Simulation summary

crystal, symmetry, functional, remark, result
CaMnRuAs2, "I-4m2, tetragonal", r2SCAN + spin-orbit coupling, -, Mn orbital moment for magnetization along [−0.06 0 1] 0.028 Bohr magnetons; Ru orbital moment for magnetization along [−0.06 0 1] 0.003 Bohr magnetons; As orbital moment for magnetization along [−0.06 0 1] 0.004 Bohr magnetons; Mn orbital moment for magnetization along the b axis 0.022 Bohr magnetons; As orbital moment for magnetization along the b axis 0.003 Bohr magnetons
La2Ni9In, "Cmmm, orthorhombic", r2SCAN, -, Curie temperature (Tc) 136 K; T_MF 191 K; Weiss temperature 190 K
In6SnBi, "P4/mmm, tetragonal", r2SCAN, -, energy above the convex hull 86 meV per atom
ZnIrNbO6, "P4_2nm, tetragonal", r2SCAN, -, calculated electronic band gap E_g with SOC included 0.29 eV
TiMnCo2Rh2Al2, "P-4m2, tetragonal", r2SCAN + spin-orbit coupling, -, m_L(Mn) with spins along the c direction 0.019 Bohr magnetons; m_L(Co) with spins along the c direction 0.027 Bohr magnetons; μ_orb of Mn (spins ∥ a) 0.020 Bohr magnetons
VAs, Cmcm, r2SCAN, "The state that began with all its spins parallel has lost its moments, and lies 173 meV per spin above this order in r2SCAN, which is far more than parallel spins do in the model. So its spins don't follow the model, and none of these values can be relied on", Weiss temperature 59 K; maximum spin-wave velocity 51 km s⁻¹
W2MoSe6, "P3m1, trigonal", r2SCAN+rVV10 and r2SCAN, -, polaron-renormalised hole mass 1.1 mₑ
Ni6Ir2Si, "C2/m, monoclinic", r2SCAN, -, Ir-site V_zz -11.7 ×10²¹ V/m²; (V_xx − V_yy)/V_zz at the Ir site 0.06; Ir quadrupolar coupling magnitude 231 MHz; position of the highest-frequency peak in the iridium NQR spectrum 115 MHz
Sc2FeGa, P4/mmm, r2SCAN + spin-orbit coupling, -, magnetocrystalline anisotropy K -0.37 MJ/m³; MCA energy -0.16 meV per magnetic atom
1L-Bi2Te2Se/1L-MgPSe3, -, r2SCAN+rVV10 with HSE06 band edges, this method failed a lab check: barrier for holes, valence band discontinuity ΔE_v (positive if higher in the bottom layer) -1.020 eV
P63/mmc CuS(0001) on I41/a CaWO4(112), -, r2SCAN+rVV10, -, shortest nearest-neighbour distance across the interface 2.18 Å; interface dipole barrier 0.76 eV
SrIrGa, C2/m, r2SCAN, -, Ir-site V_zz -2.61 ×10²¹ V/m²; (V_xx − V_yy)/V_zz at the Ir site 0.31